Simulation summary

Crystal & System & Theory & Remark & Result \\
\hline
OH-terminated amorphous HfO₂ (6.7 OH nm⁻²) & reaction O-H* + acetone → O-(acetone·H)*, at a gas pressure of 10 Pa, in a 1.19 nm² simulation cell & transition-state theory on ωB97M-V//r2SCAN+rVV10 & r2SCAN+rVV10 missed its lab check on sticking probabilities; a lower path may exist; includes a surface proton's move; one patch of a glass that a learned potential made; the product can fall back, so it assumes a further step that takes 1 s; with estimated vibrations & log10 of the net rate per site in s⁻¹ at 150 °C, ignoring competing reactions -10.9; log10 of the net rate per site in s⁻¹ at 250 °C, ignoring competing reactions -11.7; log10 of the net rate per site in s⁻¹ at 350 °C, ignoring competing reactions -12.3; log10 of the net rate per site in s⁻¹ at 450 °C, ignoring competing reactions -12.7 \\
bare TiN(100) surface & inhibitor layer of phenol (bound by phenol → C6H5O* + ½ H2), cell footprint 1.78 nm² & RPBE//r2SCAN+rVV10 & r2SCAN+rVV10 missed its lab check on layers' densities and losses; its electronic state is in doubt & full-layer coverage, until sites run out or further molecules gain over 1.3 eV less than the first 5.0 molecules per nm² \\